DFT results

- monoclinic InGaZnO4 [P2/m], Mn_{Ga}, cations ordered, energetically most favourable configuration at each charge: hybrid DFT (HSE06) (remark: the supercell may bias an open shell's anisotropy; not checked against measurements) (+1/0) charge transition level above the VBM at -1.5% hydrostatic volume change 1.063 eV, (+1/0) charge transition level above the VBM at +1.5% hydrostatic volume change 1.068 eV, (+1/0) charge transition level above the VBM at -2% biaxial strain in the (001) plane 1.301 eV, (+1/0) charge transition level above the VBM at +2% biaxial strain in the (001) plane 0.877 eV, thermodynamic transition level ε(+1/0) relative to the valence band maximum, uniaxial stress along [100] giving -1% strain 1.116 eV, thermodynamic transition level ε(+1/0) relative to the valence band maximum, uniaxial stress along [100] giving +1% strain 1.018 eV